Calculated properties

Task: estimate the ωB97M-V//ωB97X-D3(BJ) result for the reactant complex of the gas-phase reaction Ru(cyclo[CHCHCHCHN])(EtCp) + SiF(OSiH3)3 → Ru(cyclo[CHCHCHCHN])F + Si(OSiH3)3(cyclo[C(CH2CH3)CHCHCHCH]) (singlet; second reactant: a molecular model of a fluoride; surface modeled: silica) (remark: not checked against measurements).
Answer: enthalpy relative to the separated reactants at 298 K -41.0 kJ mol⁻¹

Q: What does DFT-PBEsol give for the band of the rock of SnH3 bonded to Ge (2 modes per cell) at the reacting site after the step SnH4(g) → SnH3* + H* (at neighbouring atoms of two dimers in one row (bare Ge and bare Ge)) on bare Si(001)-2×1 (supercell cross-section 2.4 nm²) (remark: the product may have lower forms)?
A: The intensity-weighted centroid of the harmonic frequencies is 364 1/cm.

Q: What does LAK on r2SCAN geometries give for an In atom (bonded to 6 O; 2.37 Å from the defect) at interstitial H (charge -1; as a hydroxyl; nearest metals In at 2.4 Å, In at 2.5 Å, In at 2.5 Å, In at 2.6 Å and Ga at 3.0 Å) in amorphous In-Ga-O with In:Ga = 2:1 (remark: such values missed their lab check, which had only other elements; a learned potential made the glass; metals trap two of the electrons, and in HSE06 such forms are almost never as stable as charge +1; includes a lasting rearrangement of the glass)?
A: The indium-115 quadrupolar coupling C_Q is -193 MHz.

Task: estimate the PBEsol ΔSCF on r2SCAN+rVV10 geometries result for a C atom (bonded to 2 O and C) of intact adsorbed acetic acid on bare zinc-blende ZnS(110) (coverage 0.82 per nm²) (remark: its lab check passed, but had no case like this; less sure, as electrons probably drifted into a level that the hole pulls down).
Answer: EB(C 1s) (adsorbate-free surface E_vac = 0, calibrated to one experimental line) 294.29 eV

Q: What does DFT-HSE06 give for a Ti_Hf center in zircon-type HfSiO4 (total spin moment of 1 μB in the +1 charge state and 0 μB in the 0 charge state)?
A: The transition level ε(0/+1) measured from the VBM is 0.12 eV and the donor ionization energy (0/+1) is 7.12 eV.

Q: What does rev-vdW-DF2 give for the band of the bend of NH bonded to Hf and Si (one mode per cell) at the reacting site after the step N-H* + Hf(NMe2)4 → N-Hf(NMe2)3* + HNMe2 on β-Si3N4(10-10) with 4.5 NH2 and 4.5 NH per nm² (1.3 nm² cell) (remark: not checked against measurements; the product may have lower forms)?
A: The IIR per cell (E ⊥ surface) is 70 km/mol.

Task: estimate the r2SCAN+rVV10 on rescaled r2SCAN geometries result for the P–vacancy complex in cubic Al (space group Fm-3m, cubic) (equilibrated vacancies, P_PH3 = P_H2 = 1 bar, provided no compound phase forms) (remark: not checked against measurements; beyond the dilute limit, so only a formal value).
Answer: log₁₀ ceq (dissolved P atoms per host atom, T = 400 °C) -0.6 and log₁₀ ceq (dissolved P atoms per host atom, T = 800 °C) 0.8

Q: What does DFT-HSE06 give for a C dangling bond with three Si back-bonds where B replaces the C, near an Al2O3/4H-SiC(0001) interface (interface 2 (Al2O3 on the carbon face, (000-1), of 4H-SiC), 1.1 Å into the 4H-SiC) (remark: one site in one model)?
A: The net spin magnetic moment in charge state -2 is 0.00 Bohr magnetons, the shortest bond distance from the B atom, to a neighbouring Si, charge state -2 is 1.906 angstrom and the IAO partial charge on B (charge state -2) is -1.18 e.

Task: estimate the binary-encounter-Bethe (BEB) theory on G0W0 levels//ωB97X-D3(BJ) result for gaseous MoOCl(OtBu) (name: (tert-butoxo)chlorooxomolybdenum) (remark: not checked against measurements).
Answer: total electron-impact ionization cross section Q_ion(70 eV) 22.6 Å², total electron-impact ionization cross section Q_ion(100 eV) 22.3 Å², total electron-impact ionization cross section Q_ion(200 eV) 18.0 Å², total electron-impact ionization cross section Q_ion(500 eV) 10.7 Å² and total electron-impact ionization cross section Q_ion(1000 eV) 6.51 Å²

Q: What does HISS give for a C_O center in A-La2O3 (spin-polarized, total moment 1 μB at charge state +1 and 2 μB at charge state 0, not the lowest-energy structure but a metastable one at charge state +1) (remark: one charge is never the lowest (negative U); a lower electronic state was found)?
A: The mass-weighted displacement ΔQ between charge states +1 and 0 is 2.67 amu^½ Å and the peak atomic displacement for the +1/0 charge-state pair is 0.11 angstrom.

Task: estimate the harmonic transition-state theory on optB88-vdW//rev-vdW-DF2 result for Si3H8(a) → SiH3SiH2(a) + SiH3(a) on Si-terminated NiSi2(111) with 7.8 adsorbed CO per nm² (cell cross-section 1.15 nm^2) (remark: the same calculation in rev-vdW-DF2 missed its lab check on clean surfaces' barriers; the surface itself rearranges; the layer rearranges into a lower form than its reference; an adsorbed state may be short-lived; the layer has a lower arrangement that the search missed; counts from the reactant's rearranged layer; the top may be too high, as its layer is in a higher form than the reactant's; the layer is metastable; only an estimate, as no saddle converged).
Answer: log10 kf(200 °C) in s⁻¹ -5.3, log10 kf(300 °C) in s⁻¹ -2.4 and log10 kf(400 °C) in s⁻¹ -0.3

Task: estimate the B3LYP-D4/C-PCM with no outer waters result for the [Pd(C3H4N2)2(H2O)2]²⁺ complex in water (square planar, singlet, ligand bound by 2 ring N, protonated at ring N ×2; ligand, in any protonation state: pyrazole).
Answer: largest harmonic vibrational wave number ν̃ 3787 1/cm